First-principles data

Compound, Symmetry, System, Method, Result
InGaSbBi, R3m, -, DFT-PBEsol, electronic density of states near the Fermi level (within about 0.2 eV) 0.103 states/eV per atom
TiNF, F-43m, -, hybrid DFT (HSE06), calculated E_g (direct) 3.763 eV
SiGe₅N₈, I-4, under biaxial strain of -2% in the (001) plane, PET-OMAD-S (machine-learned potential), average volume per atom 10.8 Å³ per atom
Pb2InNbO6, P4/mmm, -, DFT-PBEsol, calculated E_g (direct) 1.587 eV